Q: What does transition-state theory on ωB97M-V//r2SCAN+rVV10 give for the reaction N-H* + ZnEt2 → N-ZnEt* + C2H6 (first ligand exchange) on β-Si3N4(0001) terminated with 6.0 NH2 and 6.0 NH groups per nm² (periodic surface cell, 1.50 nm²) (remark: r2SCAN+rVV10 missed its lab check on barriers)?
A: The log10 of the gas-surface reaction rate in s⁻¹ per free site at a reactant gas pressure of 1 Torr and 100 °C is -8.4, the log10 of the gas-surface reaction rate in s⁻¹ per free site at a reactant gas pressure of 1 Torr and 200 °C is -6.6, the log10 of the gas-surface reaction rate in s⁻¹ per free site at a reactant gas pressure of 1 Torr and 300 °C is -5.3, the log10 of the gas-surface reaction rate in s⁻¹ per free site at a reactant gas pressure of 1 Torr and 400 °C is -4.4, the log10 of the rate coefficient in s⁻¹ for crossing the barrier out of the adsorbed state at 100 °C is -5.6 and the log10 of the rate coefficient in s⁻¹ for crossing the barrier out of the adsorbed state at 200 °C is -1.7.

Q: What does HSE06 band edges on the r2SCAN+rVV10 line-up give for a hexagonal wurtzite GaN(0001) slab between the Si-terminated (111) surfaces of two NiSi2 electrodes shorted together (8 cation layers in the film, NiSi2 (CaF2 prototype) strained to the film's in-plane lattice, sharp-interface monodomain model) (remark: this method missed its lab check; carriers spilled into the film in r2SCAN+rVV10, so barriers and fields reflect a pinned band edge, not the interface; in GaN, electron barriers came out too high and hole barriers too low)?
A: The electron barrier height for polarization directed away from the interface is 0.17 eV, the electron injection barrier at the electrode to which the polarization points is 1.32 eV, the hole SBH at the interface on the tail side of the polarization vector is 3.07 eV and the hole barrier height for polarization directed toward the interface is 1.92 eV.